Computed values

We ran RPBE//rev-vdW-DF2 on the surface reaction Hacac(ads) → acac(ads) + H(ads) on Ru(101̄5) (Hacac: acetylacetone (enol), acac: acetylacetonate) (remark: not checked against measurements) and found that its ΔEr (each adsorbed species calculated separately) is -0.66 eV.

When the elementary step Si₃H₈(ads) + I(ads) → SiH₃SiH₂SiH₂(ads) + HI(ads) on tetragonal MoSi₂(112) with Si termination is calculated with r²SCAN+rVV10//rev-vdW-DF2 (remark: not checked against measurements), the ΔEr (each adsorbed species calculated separately) is 0.65 eV.

When the reaction MoO2* → MoO* + O* on Mo(110) precovered with 10.7 O per nm² (1.12 nm² cell) is calculated with RPBE//rev-vdW-DF2 (remark: this method puts whole depositions too far uphill; the layer rearranges into a higher form than its reference, and a lower one may exist; an adsorbed state may be short-lived; the layer has a lower arrangement that the search missed), the ΔEr (each adsorbed species calculated separately) is -0.38 eV.

We ran RPBE//r²SCAN+rVV10 on the reaction Cl* + H* → HCl(g) (recombinative desorption) at neighbouring atoms of two dimers in one row (Si-Cl and Si-H) on H-passivated Si(001)-2×1, except at the reaction site, with a single subsurface Ga atom just below that site (A = 2.36 nm² per surface cell) (remark: not checked against measurements) and found that its energy change of reaction, final state = separated products is 2.05 eV.

When the etch step *TiF2 + HCl(g) → *TiF2-Cl + H (on 1 F) (HCl splitting its H-Cl bond) on fluorinated anatase TiO2(101), with 5.2 terminal F and 5.2 bridging F per nm² (simulation cell of 1.16 nm²) is calculated with RPBE//r²SCAN+rVV10 (remark: not checked against measurements; other bonds change too; the product isn't quite the equation's), the E(product) − E(separated reactants) is 0.42 eV.

We ran optB88-vdW//rev-vdW-DF2 on H-H bond scission in adsorbed H₂ to give 2 H* on Rh(111) precovered by 7.0 Cl nm⁻² (in-plane cell area 1.01 nm²) (remark: not checked against measurements) and found that its ΔEr (each adsorbed species calculated separately) is -0.31 eV.

We ran rev-vdW-DF2 on the reaction Al(CH3CH(CH2)CH3)3Cl* + Ni(tmeda)Cl* → Ni(CH3CH(CH2)CH3)(tmeda)Cl* + Al(CH3CH(CH2)CH3)2Cl* on Al/Ni-terminated NiAl(110) (tmeda: tetramethylethylenediamine) (remark: this method puts whole depositions too far uphill) and found that its ΔEr (each adsorbed species calculated separately) is 0.29 eV.

When the reaction Si-CH3 + H2 → Si-H + CH4 of one molecule with one Si-CH3 bond in organosilica glass (SiCOH) with Si:CH3 = 3:2 (model composition Si₂₇C₁₈O₄₅H₅₄) (attack at the Si of one SiO3C1 unit, 1.83 Å bond picked for low saddle-point energy, leaving C attached to 3 H and 1 Si at 110°, 111° and 113° to this bond) is calculated with r²SCAN on r²SCAN+rVV10 geometries (remark: the same calculation in r2SCAN+rVV10 missed its lab check on reaction energies; the glass is a bond-switching model), the energy change on reaction (starting from the free gas and the empty glass, by-product lost to the gas phase, negative if energetically favoured) is -0.21 eV.

When the reaction O-H* + Hf(NO3)4 → O-Hf(NO3)3* + HNO3 on H/O/TiN(111) with a full O layer on the next-layer N sites and an H:O ratio of 1:3, H sitting on O (A = 0.93 nm² per cell) is calculated with optB88-vdW//r²SCAN+rVV10 (remark: not checked against measurements; the gaseous product is hardly bound there), the ΔE, separated reactants → adsorbed products is -0.81 eV.

We ran r²SCAN on r²SCAN+rVV10 geometries on the reaction Si-H + H2S → Si-SH + H2 of one molecule with one Si-H bond in a-SiN:H with 20 at.% H (Si₄₄N₆₂H₂₆ model) (for one reaction site picked to give a low-energy product, where H bonded to 1 Si is displaced from Si bonded to 1 H and 3 N, breaking a 1.48 Å bond) (remark: the same calculation in r2SCAN+rVV10 missed its lab check on reaction energies; the glass is a bond-switching model) and found that its energy change on reaction (starting from the free gas and the empty glass, by-product lost to the gas phase, negative if energetically favoured) is -0.69 eV.

We ran optB88-vdW//r²SCAN+rVV10 on the reaction BuCHCH2 → C6H11* + H* (by C-H scission; BuCHCH2 = 1-hexene) on bare W(110) (1.13 nm² cell) (remark: not checked against measurements) and found that its ΔE, separated reactants → adsorbed products is -2.20 eV.

We ran HSE06-D3(BJ)//r²SCAN+rVV10 on the etch step HCl(g) → Cl (on 1 Hf) + H (on 1 O) (HCl splitting its H-Cl bond, starting over Hf and O) on aminated monoclinic HfO₂(001) with bridging NH₂ at 3.8 per nm² and bridging OH at 3.8 per nm² (surface area of 1.06 nm² per cell) (remark: not checked against measurements; the surface is metastable, as it has a lower form) and found that its E(product) − E(separated reactants) is -1.51 eV.